## pristine RuAl (110) facet, Cl atom (bonded to Sn, and to Ru of the surface; Cl-Sn 2.73 Å, Cl-surface Ru 2.48 Å) of intact adsorbed SnCl4, coverage 1.00 per nm²
RPBE ΔSCF on r2SCAN+rVV10 geometries results
remark: its lab check passed, but had no case like this; partly dissociated, with a bond stretched by over 18%; at best metastable, as a reacted form is lower
core-level Cl 2p3/2 binding energy (from the Fermi level, calibrated to one measured line): 197.97 eV

## OH-terminated amorphous Al2O3 (7.2 OH nm⁻²), Cl atom (bonded to Al of the surface) of reacted HCl (split into Cl (on Al) and H (on O)), coverage 0.90 per nm²
PBEsol ΔSCF on r2SCAN+rVV10 geometries results
remark: its lab check passed, but had no case like this; one small patch, and a learned potential made the glass; the surface is metastable, as it has a lower form; other products may be lower
core-level Cl 2p3/2 binding energy (from the vacuum level of the adsorbate-free surface, calibrated to one measured line): 204.07 eV

## AlN(0001) with three NH2 and one NH3 per four outermost Al atoms, one on each, Cl atom (in Cl3Si; bonded to Si; one of 3 alike) of reacted SiCl4 (split into Cl3H2NSi (with NH2 from the slab, with no bond to the surface) and Cl (on Al)), coverage 1.00 per nm²
HSE06 ΔSCF on r2SCAN+rVV10 geometries results
remark: its lab check passed, but had no case like this; the slab has an unscreened polarization field; the slab's own field lowers the top's lines by roughly 0.55 eV against the substrate's; other products may be lower
core-level Cl 2p3/2 binding energy (from the vacuum level of the adsorbate-free surface, calibrated to one measured line): 204.74 eV

## bare MgO(100), Cl atom (bonded to Si, and to Mg of the surface; one of 2 alike) of intact adsorbed SiH2Cl2, coverage 0.71 per nm²
PBEsol ΔSCF on r2SCAN+rVV10 geometries results
remark: its lab check passed, but had no case like this; a bond of the surface opens
core-level Cl 2p3/2 binding energy (from the vacuum level of the adsorbate-free surface, calibrated to one measured line): 203.06 eV

## clean Si(100)-p(2×2) with buckled dimers, Cl atom (in Cl2Ge; bonded to Ge, and to Si of the surface; one of 2 alike) of reacted GeCl4 (split into Cl2Ge (on Si) and 2 × Cl (on Si)), coverage 0.85 per nm²
HSE06 ΔSCF on r2SCAN+rVV10 geometries results
remark: its lab check passed, but had no case like this; other products may be lower
core-level Cl 2p3/2 binding energy (from the vacuum level of the adsorbate-free surface, calibrated to one measured line): 204.49 eV

## Mo(110), with half a layer of O in threefold hollows (2×1), Cl atom (bonded to Mo, and to 2 Mo of the surface; one of 2 alike) of intact adsorbed MoCl5, coverage 0.89 per nm²
RPBE ΔSCF on r2SCAN+rVV10 geometries results
remark: its lab check passed, but had no case like this; partly dissociated, with a bond stretched by over 18%; at best metastable, as a reacted form is lower
core-level Cl 2p3/2 binding energy (from the Fermi level, calibrated to one measured line): 199.03 eV

## bare monoclinic HfO2(-111), Cl atom (bonded to Hf of the surface) of reacted HCl (split into Cl (on Hf) and H (on O)), coverage 0.76 per nm²
HSE06 ΔSCF on r2SCAN+rVV10 geometries results
remark: its lab check passed, but had no case like this; other products may be lower
core-level Cl 2p3/2 binding energy (from the vacuum level of the adsorbate-free surface, calibrated to one measured line): 203.40 eV

## uncovered (110) face of tungsten, Cl atom (in ClSi; bonded to Si) of reacted Si2Cl6 (split into ClSi (on W), Cl2Si (on W) and 3 × Cl (on W)), coverage 0.88 per nm²
r2SCAN ΔSCF on r2SCAN+rVV10 geometries results
remark: its lab check passed, but had no case like this; other products may be lower
core-level Cl 2p3/2 binding energy (from the Fermi level, calibrated to one measured line): 199.01 eV

## 0.25 ML O(fcc)/Ir(111)-(2×2), Cl atom (bonded to Ir of the surface) of reacted SiMe3Cl (split into C3H9Si (on O) and Cl (on Ir)), coverage 0.98 per nm²
RPBE ΔSCF on r2SCAN+rVV10 geometries results
remark: its lab check passed, but had no case like this; other products may be lower
core-level Cl 2p3/2 binding energy (from the Fermi level, calibrated to one measured line): 197.17 eV

## Ge(100)-(2×1), with one OH and one H on each dimer, and every OH on the same side of the row, Cl atom (in ClMoO2; bonded to Mo) of the adsorbed product of the step O-H* + MoO2Cl2 → O-MoO2Cl* + HCl, coverage 0.78 per nm²
r2SCAN ΔSCF on r2SCAN+rVV10 geometries results
remark: its lab check passed, but had no case like this; the product may have lower forms; less sure, as electrons probably drifted into a level that the hole pulls down
core-level Cl 2p3/2 binding energy (from the vacuum level of the adsorbate-free surface, calibrated to one measured line): 203.78 eV

## β-Si3N4(0001) surface with 6.0 NH2 and 6.0 NH groups per nm², Cl atom (in Cl2H3HfN2; bonded to Hf; accepting an H bond from N; one of 2 alike) of the adsorbed product of the step N-HfCl3* + N2H4 → N-HfCl2(NHNH2)* + HCl (earlier: HfCl4 binds at N-H and loses Cl as HCl), coverage 0.67 per nm²
r2SCAN ΔSCF on r2SCAN+rVV10 geometries results
remark: its lab check passed, but had no case like this; the product may have lower forms
core-level Cl 2p3/2 binding energy (from the vacuum level of the adsorbate-free surface, calibrated to one measured line): 202.04 eV

## hydroxylated α-cristobalite SiO2(101) (single silanols, 4.9 OH/nm²), Cl atom (in Cl2HMoO2; bonded to Mo; accepting an H bond from O; one of 2 alike) of the adsorbed product of the step O-MoOCl3* + H2O → O-MoOCl2(OH)* + HCl (earlier: MoOCl4 binds at O-H and loses Cl as HCl), coverage 0.61 per nm²
HSE06 ΔSCF on r2SCAN+rVV10 geometries results
remark: its lab check passed, but had no case like this; the product may have lower forms
core-level Cl 2p3/2 binding energy (from the vacuum level of the adsorbate-free surface, calibrated to one measured line): 204.49 eV

## Ru(0001)-(2×2) with 0.25 ML of O in hcp sites, Cl atom (in Cl4Si2; bonded to Si, and to Ru of the surface; Cl-Si 2.21 Å, Cl-surface Ru 2.53 Å) of reacted Si2Cl6 (split into Cl4Si2 (on O and Ru) and 2 × Cl (on Ru)), coverage 0.99 per nm²
r2SCAN ΔSCF on r2SCAN+rVV10 geometries results
remark: its lab check passed, but had no case like this; other products may be lower
core-level Cl 2p3/2 binding energy (from the Fermi level, calibrated to one measured line): 198.85 eV

## pristine NiAl (110) facet, Cl atom (bonded to Ti, and to Al of the surface; one of 4 alike) of intact adsorbed TiCl4, coverage 1.08 per nm²
RPBE ΔSCF on r2SCAN+rVV10 geometries results
remark: its lab check passed, but had no case like this
core-level Cl 2p3/2 binding energy (from the Fermi level, calibrated to one measured line): 198.75 eV

## pristine TiN (100) facet, Cl atom (bonded to Mo) of intact adsorbed MoCl5, coverage 0.86 per nm²
r2SCAN ΔSCF on r2SCAN+rVV10 geometries results
remark: its lab check passed, but had no case like this; may be in another magnetic state; a charge-transfer final state, so the main line may lie higher
core-level Cl 2p3/2 binding energy (from the Fermi level, calibrated to one measured line): 196.91 eV

## uncovered (111) face of copper, Cl atom (bonded to 3 Cu of the surface) of reacted SiMeCl3 (split into CH3Cl2Si (on Cu) and Cl (on Cu)), coverage 1.14 per nm²
PBEsol ΔSCF on r2SCAN+rVV10 geometries results
remark: its lab check passed, but had no case like this; other products may be lower
core-level Cl 2p3/2 binding energy (from the Fermi level, calibrated to one measured line): 198.36 eV